Relaxed structures from a DFT study of SiH3(NMe2) adsorbed on AlN(10-10), with one OH on each top Al and one H on each top N

They can include metastable forms and reference structures, such as a clean host or a free molecule. Learned potentials proposed many of the starting structures, and made any amorphous part.

A slab (Al48C2H33N49O12Si), relaxed in r2SCAN+rVV10 with the first 66 atoms held:
145
Lattice="10.556 0 0 -4.6852 8.7729 0 0 0 34" pbc="T T F"
H 3.759 1.331 5
H 6.495 2.793 5.001
H -1.322 4.256 5
H 1.415 5.717 5.001
H 4.154 7.18 5
H -3.665 8.642 5.001
O 1.744 0.235 5.521
O 4.482 1.697 5.521
O 7.219 3.159 5.521
O -0.599 4.622 5.521
O 2.139 6.083 5.521
O 4.877 7.546 5.521
H 8.129 1.276 6.295
H 0.311 2.738 6.295
H 3.049 4.2 6.295
H 5.787 5.662 6.295
H -2.032 7.125 6.295
H 0.706 8.587 6.295
Al 1.382 0.71 7.15
N 8.305 0.917 7.241
Al 4.12 2.172 7.15
N 0.487 2.38 7.241
Al 6.857 3.634 7.15
N 3.225 3.842 7.241
Al -0.961 5.096 7.15
N 5.963 5.304 7.241
Al 1.777 6.558 7.15
N -1.856 6.766 7.241
Al 4.515 8.021 7.15
N 0.882 8.228 7.241
Al 6.636 0.75 8.088
N 3.014 0.944 8.072
Al -1.182 2.212 8.088
N 5.751 2.406 8.072
Al 1.556 3.675 8.088
N 8.489 3.868 8.072
Al 4.293 5.137 8.088
N 0.671 5.33 8.072
Al -3.525 6.599 8.088
N 3.409 6.792 8.072
Al -0.787 8.061 8.088
N -4.409 8.254 8.072
N 6.924 0.212 9.869
Al 2.738 1.462 9.861
N -0.894 1.675 9.868
Al 5.475 2.924 9.861
N 1.844 3.137 9.868
Al -2.343 4.386 9.861
N 4.582 4.599 9.869
Al 0.395 5.848 9.861
N -3.237 6.061 9.869
Al 3.133 7.31 9.861
N -0.499 7.523 9.869
Al -4.685 8.772 9.861
Al 5.278 0.001 10.768
N 1.645 0.212 10.762
Al 8.015 1.463 10.768
N 4.383 1.675 10.762
Al 0.197 2.925 10.768
N 7.121 3.137 10.762
Al 2.935 4.387 10.768
N -0.697 4.599 10.762
Al 5.673 5.849 10.768
N 2.041 6.061 10.762
Al -2.145 7.311 10.768
N 4.778 7.523 10.762
Al 1.368 0.731 12.552
N 8.294 0.944 12.558
Al 4.106 2.194 12.551
N 0.473 2.405 12.559
Al 6.844 3.656 12.552
N 3.212 3.868 12.556
Al -0.975 5.117 12.552
N 5.951 5.331 12.558
Al 1.763 6.58 12.551
N -1.869 6.792 12.559
Al 4.502 8.042 12.552
N 0.87 8.254 12.556
N 3.409 6.791 13.45
Al 6.647 0.731 13.456
N 3.014 0.944 13.451
Al -1.171 2.192 13.462
N 5.752 2.405 13.45
Al 1.566 3.655 13.457
N -2.066 3.867 13.454
Al 4.304 5.118 13.456
N 0.672 5.329 13.451
Al -3.514 6.58 13.462
Al -0.776 8.042 13.457
N -4.409 8.254 13.454
Al -0.009 0.018 15.235
N 6.923 0.214 15.241
Al 2.727 1.482 15.231
Al 5.465 2.944 15.229
N 1.843 3.137 15.245
Al -2.354 4.406 15.234
N 4.581 4.598 15.241
Al 0.383 5.869 15.23
Al 3.12 7.331 15.229
N -0.498 7.525 15.243
N -0.895 1.674 15.254
N -3.238 6.061 15.254
N 1.663 0.188 16.076
N 4.398 1.65 16.078
N 7.134 3.112 16.079
N -0.683 4.575 16.077
N 2.054 6.036 16.076
N 4.79 7.496 16.073
Al 8.021 1.439 16.169
Al 0.208 2.904 16.17
Al 2.945 4.365 16.163
Al 5.677 5.825 16.168
Al -2.132 7.29 16.171
Al 0.603 8.751 16.162
H 1.463 0.518 17.028
H 4.2 1.995 17.024
H 6.933 3.455 17.025
H -0.88 4.922 17.023
H 1.858 6.38 17.023
H 4.604 7.836 17.024
O 8.171 0.864 17.799
O 0.422 2.371 17.808
O 3.151 3.811 17.796
O 5.829 5.227 17.792
O -1.89 6.743 17.801
O 0.813 8.197 17.796
H 1.152 2.773 18.294
H 3.885 4.211 18.28
H -1.144 7.134 18.271
H 1.549 8.59 18.281
H 8.864 1.228 18.358
H 6.456 5.657 18.382
H 6.154 8.223 18.527
H 2.652 2.223 19.838
H -0.788 8.708 19.834
Si -4.182 8.341 20
N 1.929 0.345 20.524
H 9.896 0.33 20.524
H 6.386 6.947 20.517
C 2.04 1.786 20.64
H 1.053 2.248 20.608
H -1.629 7.352 20.607
C -1.484 8.432 20.639
H 2.509 2.054 21.595
H -1.004 8.682 21.593

A slab (Al48C2H33N49O12Si), relaxed in r2SCAN+rVV10 with the first 66 atoms held:
145
Lattice="10.556 0 0 -4.6852 8.7729 0 0 0 34" pbc="T T F"
H 3.759 1.331 5
H 6.495 2.793 5.001
H -1.322 4.256 5
H 1.415 5.717 5.001
H 4.154 7.18 5
H -3.665 8.642 5.001
O 1.744 0.235 5.521
O 4.482 1.697 5.521
O 7.219 3.159 5.521
O -0.599 4.622 5.521
O 2.139 6.083 5.521
O 4.877 7.546 5.521
H 8.129 1.276 6.295
H 0.311 2.738 6.295
H 3.049 4.2 6.295
H 5.787 5.662 6.295
H -2.032 7.125 6.295
H 0.706 8.587 6.295
Al 1.382 0.71 7.15
N 8.305 0.917 7.241
Al 4.12 2.172 7.15
N 0.487 2.38 7.241
Al 6.857 3.634 7.15
N 3.225 3.842 7.241
Al -0.961 5.096 7.15
N 5.963 5.304 7.241
Al 1.777 6.558 7.15
N -1.856 6.766 7.241
Al 4.515 8.021 7.15
N 0.882 8.228 7.241
Al 6.636 0.75 8.088
N 3.014 0.944 8.072
Al -1.182 2.212 8.088
N 5.751 2.406 8.072
Al 1.556 3.675 8.088
N 8.489 3.868 8.072
Al 4.293 5.137 8.088
N 0.671 5.33 8.072
Al -3.525 6.599 8.088
N 3.409 6.792 8.072
Al -0.787 8.061 8.088
N -4.409 8.254 8.072
N 6.924 0.212 9.869
Al 2.738 1.462 9.861
N -0.894 1.675 9.868
Al 5.475 2.924 9.861
N 1.844 3.137 9.868
Al -2.343 4.386 9.861
N 4.582 4.599 9.869
Al 0.395 5.848 9.861
N -3.237 6.061 9.869
Al 3.133 7.31 9.861
N -0.499 7.523 9.869
Al -4.685 8.772 9.861
Al 5.278 0.001 10.768
N 1.645 0.212 10.762
Al 8.015 1.463 10.768
N 4.383 1.675 10.762
Al 0.197 2.925 10.768
N 7.121 3.137 10.762
Al 2.935 4.387 10.768
N -0.697 4.599 10.762
Al 5.673 5.849 10.768
N 2.041 6.061 10.762
Al -2.145 7.311 10.768
N 4.778 7.523 10.762
Al 1.367 0.731 12.552
N 8.295 0.945 12.559
Al 4.106 2.195 12.551
N 0.473 2.405 12.558
Al 6.844 3.656 12.553
N 3.212 3.868 12.555
Al -0.975 5.118 12.553
N 5.952 5.331 12.559
Al 1.763 6.58 12.551
N -1.87 6.792 12.56
Al 4.502 8.043 12.552
N 0.871 8.255 12.556
N 3.014 0.944 13.448
N 0.672 5.329 13.449
N 3.409 6.793 13.45
Al 6.648 0.731 13.457
Al -1.171 2.194 13.463
N 5.753 2.404 13.45
Al 1.566 3.655 13.455
N -2.067 3.869 13.457
Al 4.303 5.118 13.454
Al 7.041 6.578 13.468
Al -0.776 8.043 13.454
N 6.147 8.253 13.455
Al -0.011 0.018 15.235
N 6.927 0.214 15.246
Al 2.727 1.484 15.227
Al 5.463 2.946 15.228
N 1.841 3.137 15.241
Al 8.201 4.407 15.238
N 4.578 4.598 15.234
Al 0.384 5.87 15.227
Al 3.123 7.33 15.23
N -0.495 7.527 15.236
N -0.894 1.676 15.255
N 7.316 6.062 15.265
N 1.662 0.19 16.073
N 4.397 1.65 16.075
N 7.132 3.113 16.081
N -0.683 4.577 16.079
N 2.054 6.035 16.075
N 4.791 7.496 16.08
Al 8.023 1.443 16.171
Al 0.21 2.906 16.171
Al 2.945 4.362 16.161
Al 5.671 5.817 16.181
Al -2.127 7.294 16.169
Al 0.603 8.753 16.159
H 1.468 0.529 17.022
H 4.196 1.995 17.021
H 6.926 3.464 17.025
H -0.875 4.927 17.025
H 1.859 6.375 17.023
H 4.593 7.845 17.025
O 8.205 0.882 17.806
O 0.43 2.373 17.809
O 3.144 3.807 17.796
O 5.773 5.178 17.781
O -1.822 6.798 17.804
O 0.804 8.198 17.796
H 3.919 4.194 18.228
H -1.044 7.212 18.203
H 8.924 1.26 18.324
H 1.163 2.776 18.29
H 1.52 8.6 18.3
H 6.187 5.636 18.542
H 6.104 8.329 18.626
Si -3.862 8.006 19.95
H -2.448 8.434 20.013
H -1.966 5.862 20.221
N 6.544 6.305 20.253
H 7.532 4.463 20.42
H 4.447 6.422 20.396
H 5.115 4.797 20.565
C -2.876 5.511 20.703
C 5.278 5.85 20.816
H 0.034 0.001 20.956
H -2.746 5.55 21.793
H 5.246 5.951 21.91
